Calculated properties

- Mg2Zn3SeS4 [I-4m2]: r2SCAN shifted to the HSE06 gap refractive index at 589 nm (across c) 2.26, refractive index at 589 nm (along c) 2.25
- Ca2Sb2O8 [P-1]: r2SCAN shifted to the HSE06 gap refractive index at 589 nm (at 36° from b) 1.73, refractive index at 589 nm (at 47° from a) 1.79, refractive index at 589 nm (at 33° from c) 1.85
- C16H12Cl2O4 [P-1]: r2SCAN+rVV10 shifted to the HSE06 gap refractive index at 589 nm (at 49° from c) 1.67, refractive index at 589 nm (at 30° from a) 1.85, refractive index at 589 nm (at 45° from b) 1.92
- IrAlF6 [R-3]: r2SCAN shifted to the HSE06 gap refractive index at 589 nm (across c) 1.60, refractive index at 589 nm (along c) 1.61
- PuNaTeSe [R3m]: r2SCAN+rVV10 shifted to the HSE06 gap refractive index at 589 nm (across c) 3.47, refractive index at 589 nm (along c) 2.59
- HoAlTeO6 [P-31c]: r2SCAN shifted to the HSE06 gap refractive index at 589 nm (across c) 1.86, refractive index at 589 nm (along c) 1.83
- OsTl2I2Br4 [C2/m]: r2SCAN+rVV10 shifted to the HSE06 gap refractive index at 589 nm (along b) 2.73, refractive index at 589 nm (at 34° from a) 2.99, refractive index at 589 nm (at 11° from c) 3.08
- LaEu2TaO6 [C2/m]: r2SCAN shifted to the HSE06 gap refractive index at 589 nm (at 13° from c) 2.42, refractive index at 589 nm (along b) 2.46, refractive index at 589 nm (at 20° from a) 2.50
- C21H15ClO2S [P-1]: r2SCAN+rVV10 shifted to the HSE06 gap refractive index at 589 nm (at 34° from a) 1.73, refractive index at 589 nm (along b) 1.91, refractive index at 589 nm (at 29° from c) 2.28
- MnGeOSe [P21/c]: r2SCAN shifted to the HSE06 gap refractive index at 589 nm (along b) 2.95, refractive index at 589 nm (at 10° from c) 3.22, refractive index at 589 nm (at 21° from a) 3.47
- Tl5AtCl4 [C2/m]: r2SCAN shifted to the HSE06 gap + SOC refractive index at 589 nm (at 52° from a) 2.61, refractive index at 589 nm (at 23° from c) 2.62, refractive index at 589 nm (along b) 2.62
- Ti5Ca3O12 [C2/c]: r2SCAN+U shifted to the HSE06 gap refractive index at 589 nm (at 55° from a) 2.13, refractive index at 589 nm (at 20° from c) 2.17, refractive index at 589 nm (along b) 2.17
- CuYLa2S5 [Pnma]: r2SCAN shifted to the HSE06 gap refractive index at 589 nm (along a) 2.84, refractive index at 589 nm (along b) 2.90, refractive index at 589 nm (along c) 2.88
- TaCsI6 [C2/c]: r2SCAN shifted to the HSE06 gap + SOC refractive index at 589 nm (along b) 2.90, refractive index at 589 nm (at 3° from a) 3.04, refractive index at 589 nm (nearly perpendicular to the ab plane) 3.07
- VCsI3 [P63/mmc]: r2SCAN+U+rVV10 shifted to the HSE06 gap refractive index at 589 nm (across c) 2.02, refractive index at 589 nm (along c) 2.05
- Al2NiBr8 [C2/c]: r2SCAN+U+rVV10 shifted to the HSE06 gap refractive index at 589 nm (perpendicular to the bc plane) 1.87, refractive index at 589 nm (along b) 1.90, refractive index at 589 nm (along c) 1.93